Computed values

ordered MoS₁.₇₅Te₀.₂₅ (R3m, #160) by vdW-DF3-opt1 -> density of electronic states g(E) within roughly 0.4 eV on either side of the Fermi level 0.598 states/eV per atom